Computed values

| Compound | Space group | Case | Functional | Remark | Substitutional energy [eV] |
|---|---|---|---|---|---|
| Ra2CuPoO6 | Fm-3m | substitutional Se on the Po site (Se_Po), 1 in every 4 substituted | DFT (PBEsol) | doubtful | 0.42 |
| Mg2GeO4 | Fd-3m | Bi substituting for Ge, 1 in 8 | hybrid DFT (HSE06) | doubtful: it includes the strain energy of another functional's geometry | 3.83 |
| Bi3AsSe3 | P2_1/m | substitutional Cl on the Se site (Cl_Se) (site 1 of 3), 1 in every 12 substituted | rSCAN | doubtful: it includes the strain energy of another functional's geometry | -0.73 |
| Ca2Cu4ZnGe3 | P-4m2 | substitutional Ga on the Zn site (Ga_Zn), 1 in every 4 substituted | r²SCAN+D3(BJ) | - | -0.33 |
| Y3Ru3Ga8 | C2/m | substitutional Cu on the Ru site (Cu_Ru) (4-fold site), 1 in every 6 substituted | r²SCAN+rVV10 | - | 0.18 |
| Si2GeSn | R-3m | substitutional Sb on the Si site (Sb_Si) (next to 3 Ge and 1 Sn), 1 in every 16 substituted | optB88-vdW | doubtful: it includes the strain energy of another functional's geometry | 0.43 |
| Cu6Zn | R-3 | substitutional Cd on the Zn site (Cd_Zn), 1 in every 4 substituted | DFT (PBEsol) | - | 0.69 |
| Mo3SnS6Se2 | P3m1 | substitutional P on the S site (P_S) (site 2 of 6), 1 in every 18 substituted | r²SCAN+rVV10 | - | 1.62 |
| SnAl4O7 | Pmn2_1 | substitutional Se on the O site (Se_O) (site 4 of 4), 1 in every 28 substituted | DFT (PBEsol) | - | 4.88 |
| strontium aluminum niobate | Fm-3m | substitutional Rb on the Sr site (Rb_Sr), 1 in every 8 substituted | r²SCAN+D3(BJ) | - | 5.33 |
| Co2Pd3Ni | Cm | substitutional Zn on the Ni site (Zn_Ni), 1 in every 6 substituted | MACE-MPA-0 (machine-learned potential) | - | -0.77 |
| Ba6IrO2 | C2/m | substitutional La on the Ba site (La_Ba) (next to 3 O), 1 in every 18 substituted | DFT (r2SCAN) | - | -0.72 |
| calcium orthostannate | Pbam | substitutional Bi on the Ca site (Bi_Ca), 1 in every 8 substituted | hybrid DFT (HSE06) | doubtful: it includes the strain energy of another functional's geometry | 6.96 |
| Ti2ZnN MAX phase | - | substitutional Ta on the Ti site (Ta_Ti), 1 in every 16 substituted | DFT (PBEsol) | - | 0.89 |
| CaZnSn | F-43m | substitutional Ga on the Sn site (Ga_Sn), 1 in every 8 substituted | vdW-DF2 | doubtful: it includes the strain energy of another functional's geometry | 0.26 |
| Nb2TiVO8 | Imm2 | substitutional S on the O site (S_O) (site 1 of 4), 1 in every 24 substituted | mBEEF | doubtful: it includes the strain energy of another functional's geometry | 4.21 |
| RbBS3 | P21/c | Cs substituting for Rb, 1 in 8 | hybrid DFT (HSE06) | - | -0.11 |
| Co2Zr3Si4 | C2/m | substitutional Sc on the Zr site (Sc_Zr) (13-fold site), 1 in every 9 substituted | DFT (PBEsol) | - | 0.04 |
| Pd3AuTe8 | C2/m | substitutional As on the Au site (As_Au), 1 in every 4 substituted | hybrid DFT (HSE06) | doubtful: the cell isn't fully relaxed | 0.40 |
| MgTl2SnS4 | I-42m | substitutional Bi on the Sn site (Bi_Sn), 1 in every 4 substituted | hybrid DFT (HSE06) | - | 1.85 |
| In3S4 | I41/amd | Na substituting for In (6-fold site), 1 in 12 | MACE-MPA-0 (machine-learned potential) | - | -2.29 |
| Pt4Pd3Al | C2/m | substitutional Zn on the Al site (Zn_Al), 1 in every 4 substituted | MACE-MPA-0 (machine-learned potential) | - | 1.36 |
| Rb2NbCl6 | Fm-3m | substitutional vanadium on the Nb site, 1 in every 4 substituted | r²SCAN+D3(BJ) | doubtful: the run may have ended in a false, metastable or unconverged electronic or spin state | -0.95 |
| Mg5Zn | Pmmm | substitutional Ag on the Zn site (Ag_Zn), 1 in every 12 substituted | PET-OMAD-S (machine-learned potential) | - | -0.33 |